Simulation summary

formula, symmetry, system, method, result
NaMg2InSe4, I-42m, "(100) surface, 12.5 Å film", HISS, VBM depth below vacuum 6.47 eV
triclinic Nb2W2Se5Te3, "P1, No. 1", -, rev-vdW-DF2, mean density of states in a window of roughly ±0.4 eV centred on E_F 0.577 states/eV per atom
monoclinic Hf2ZrVSe8, "P2/m, No. 10", "point defect Nb_Hf (site 1 of 2), on 1 of 4 sublattice sites", rVV10, mean density of states in a window of roughly ±0.4 eV centred on E_F 0.301 states/eV per atom; spin polarization P close to the Fermi level 57.75 %; total magnetic moment per cell 2.999 Bohr magnetons; largest on-site spin moment 1.480 Bohr magnetons
BaPd4SnP2, P4/mmm, "neutral Pd-on-Sn antisite, 32-atom cell", hybrid DFT (HSE06), mean density of states in a window of roughly ±0.4 eV centred on E_F 0.429 states/eV per atom
Mn5Si, P-62m, -, DFT (PBEsol), single-crystal elastic constant C33 523.9 GPa; single-crystal elastic constant C44 72.37 GPa; polycrystalline Poisson's ratio ν (Hill average) 0.361; isotropic aggregate V_P 7.197 km/s; aggregate shear-wave velocity V_S 3.353 km/s; θ_D from the mean sound velocity 513.6 K
hexagonal LaCuIn, "P-62m, No. 189", -, AM05, calculated energy band gap 0.00 eV
tetragonal SrNi2Sb2(100) surface, "P4/nmm, No. 129", slab thickness = 8.9 Å, PET-OMat-S (machine-learned potential), surface energy γ 0.65 J/m²
rhombohedral GeSbTe3, "R-3, No. 148", "2D sheet, 2 ML", r2SCAN+D3(BJ)-ATM, energy of cleavage 0.26 J/m²
cubic K2TiRuO6, "Fm-3m, No. 225", -, hybrid DFT (HSE06), mean density of states in a window of roughly ±0.4 eV centred on E_F 0.358 states/eV per atom
rhombohedral SnGe4S3Te2(11-20) surface, "R3m, No. 160", slab thickness = 6.0 Å, hybrid DFT (HSE06), calculated energy band gap 0.82 eV
tetragonal HfTa4Si3, "I4/mcm, No. 140", -, DFT (PBEsol), formation energy from the elements -0.59 eV/atom
Pb3Sn2S4Se, I4mm, "(100) surface, 8.3 Å film", DFT (r2SCAN), VBM depth below vacuum 4.41 eV